Simulation summary

Within r2SCAN, Si: silicon with 1 B added and 2 Si removed, structure 0d16e6 is found to have a relative energy (starting structure = 0) of -3.51 eV.

Within r2SCAN, orthorhombic HfPd in No. 63 is found to have a mass per unit volume of 12.80 g/cm³, an energy above the convex hull of competing phases of -8 meV/atom, a cohesive energy of the solid of 5.92 eV per atom and a total density of states (TDOS) at E_F of 0.57 per eV per atom.

Within r2SCAN, H–Si1Ge1Si1–H carrying 4×10¹² extra electrons per square centimeter under 0.5% tension is found to have a Stark shift of the band gap of -19 meV, a gate bias of 1.44 V and a t_CET of 1.84 nm.

Within PBE, orthorhombic SrSn in No. 63 is found to have a mass per unit volume of 4.85 g/cm³, an energy above the convex hull of competing phases of -72 meV/atom, a cohesive energy of the solid of 3.07 eV per atom and a total density of states (TDOS) at E_F of 0.47 per eV per atom. In experiments on it, the density is 5.02 g/cm³ (CrB type, X-ray diffraction).

trigonal CsNO2 in No. 152 was studied in r2SCAN, where its mean atomic volume equals 20.3 A^3/atom.

Within HSE (33% exact exchange) defect and phase energies in mass action, Li-doped ZnSe (10^17.7 cm⁻³) grown at 850 °C with an anion share of 1 is found to have a supersaturation (μ − μ_sat) of -0.522 eV.

Within r2SCAN, F|Ge2|F at +3% strain with 15×10¹² electrons per cm² is found to have a Stark shift of the band gap of -10 meV.

The (010) surface plane of orthorhombic K4Li2BiSb in No. 38 was studied in HSE06, with the vacuum from r2SCAN+rVV10, where its HSE06 ionization potential of the most stable surface equals 2.61 eV and its electron affinity χ calculated with HSE06 equals 1.26 eV.

Within VASP (PBEsol with hybrid band edges), Li-doped ZnTe (10^18 cm⁻³) grown at 900 °C with an anion share of 0.4 is found to have a decimal logarithm of the hole number density per cubic centimetre of 17.41, a log₁₀(solubility/cm⁻³) of 20.90 and a supersaturation (μ − μ_sat) of -0.560 eV.

Within PBE, orthorhombic MgRhCu4 in No. 65 is found to have a mass per unit volume of 8.03 g/cm³, an energy above the convex hull of competing phases of 28 meV/atom, a cohesive energy of the solid of 3.67 eV per atom and a total density of states (TDOS) at E_F of 0.39 per eV per atom.

orthorhombic Ni3OsIr2Pt2 in No. 25 was studied in r2SCAN, where its magnetic moment per atom equals 0.33 Bohr magnetons per atom.

Within r2SCAN, cubic Os2TiSi in No. 225 is found to have a mean atomic volume of 13.5 A^3/atom.

Within PBE, the (100) surface of WPt in P4/mmm is found to have a specific surface energy of 2.45 J/m^2.

Within VASP (PBEsol, Makov-Payne), fourfold vacancy beside Nb and Mg in Y2O3 at Δμ(O) = −4 eV is found to have a thermal ionisation energy of the first trapped electron of 2.11 eV, an E_rel (first electron) of 1.02 eV, a U parameter of the defect centre of 0.530 eV and an E_bind of 0.848 eV.

The (101) surface plane of orthorhombic LaDySi in No. 62 was studied in r2SCAN, where its work function φ equals 2.75 eV.

Within r2SCAN, the (100) surface plane of orthorhombic BaIrB2 in No. 38 is found to have a specific surface energy of 0.91 J/m^2.

tetragonal NdFeSi in No. 129 was studied in r2SCAN, where its mean atomic volume equals 19.6 A^3/atom.

Within HSE06, trigonal Y2O2S is found to have a mean atomic volume of 16.3 A^3/atom.

Within r2SCAN, rhombohedral LaThN2 in No. 166 is found to have a ΔH_f of -1.70 eV per atom.

trigonal Cs2ZrF6 in No. 164 was studied in r2SCAN, where its ΔH_f equals -3.69 eV per atom.

Within r2SCAN, trigonal CaAlSiH in No. 156 (face: (0 0 1)) is found to have a ⟨γ⟩_Wulff of 0.94 J/m^2, a flatness of the Wulff construction of 1.19, an elongation of the Wulff shape of 1, a formation energy at a particle size of 5 nm of -0.338 eV per atom and a contribution of {0001} to the surface area of the equilibrium crystal shape (ECS) of 20 %.

rhombohedral CsGeCl3 in R3m (gap: HSE06, wavelength: 589, thickness: 500) was studied in an independent-particle absorption spectrum (r2SCAN+rVV10, shifted to HSE06's gap), where its computed absorption onset relative to the band gap equals 0.02 eV, its polarization-dependent absorption edge shift equals 0.09 eV, its linear absorption coefficient at a wavelength of 589 nm equals 0.00 per μm, its maximum theoretical power conversion efficiency (PCE) of a solar absorber layer 500 nm thick equals 13.2 %, its index of refraction at 589 nm equals 2.17 and its Δn at 589 nm equals 0.057.

CuI, doped with 10^15.1 cm⁻³ Li, grown at 350 °C with anion share 1 was studied in VASP (PBEsol with hybrid band edges), where its decimal logarithm of the hole number density per cubic centimetre equals 19.48, its log₁₀(solubility/cm⁻³) equals 21.44 and its supersaturation (μ − μ_sat) equals -0.784 eV.

Within r2SCAN, tetragonal Th2As3Se in No. 129 is found to have a computed band gap of 0.00 eV.

Within PBE, tetragonal Hg5In2Te8 in No. 115 is found to have a ΔH_f of -0.19 eV per atom.

Within r2SCAN+D4, PtTe in R-3m is found to have a ΔH_f of -0.23 eV per atom.

monoclinic K6CuAsO2 in No. 12 was studied in r2SCAN, where its ε_elec from r2SCAN equals 4.52.

LAU-type SiGeO4 with 2 CF2 bridges was studied in r2SCAN-D4, where its volumetric mass density equals 2.61 g/cm³.

CuAlO2–CuGaO2 alloy (50% CuGaO2) doped with Mg to 10^19.9 cm⁻³, grown at 700 °C, anion share 0.9, copper share 1 and a hydrogen partial pressure of 10^−2 bar, with a post-growth anneal at 600 °C was studied in our DFT code (r2SCAN) (remark: hydrogen from H2 or its compound with the anion, whichever gives it the lower chemical potential), where its decimal logarithm of the hole number density per cubic centimetre equals 18.73 and its supersaturation (μ − μ_sat) equals -0.550 eV.

The (110) surface plane of cubic La2LuMg in No. 225 was studied in r2SCAN, where its specific surface energy equals 0.85 J/m^2.

Within PBE, the (010) surface plane of orthorhombic PtBe in No. 63 is found to have a work function φ of 5.46 eV.

Within HSE06, with the vacuum from r2SCAN+rVV10, the (001) surface plane of monoclinic Zn2P2SeS5 in No. 12 (against: water) is found to have a HSE06 ionisation potential (IP) of 6.52 eV and an electron affinity χ calculated with HSE06 of 3.45 eV.